DFT-HSE06 gives trigonal BC2Ga3Ni9 in P-3m1 (remark: doubtful: the cell and its end members may not have kept one structure) an energy of mixing from Ni3GaC and Ni3GaB in the Pm-3m structure of 4.215 meV/atom.